Q: What does hybrid DFT (HSE06) give for the (001) orthorhombic BaCuGa2 surface (No. 63) (10.6 Å film) (remark: doubtful: it includes the strain energy of another functional's geometry)?
A: The surface energy is 0.86 J/m2.

Q: What does r2SCAN50 give for hexagonal Ti2Cl3Br3 (No. 189) (remark: doubtful)?
A: The calculated widest gap near the Fermi level is 3.735 eV.

Q: What does DFT (r2SCAN) give for the (10-10) trigonal NiCu2 surface (No. 164) (10.8 Å film)?
A: The density of states within about 0.2 eV of the Fermi level is 0.656 states/eV per atom.

Task: estimate the hybrid DFT (HSE06) result for the (11-20) surface of LaInAl (P-6m2) (11.9 Å film).
Answer: density of states within about 0.2 eV of the Fermi level 0.455 states/eV per atom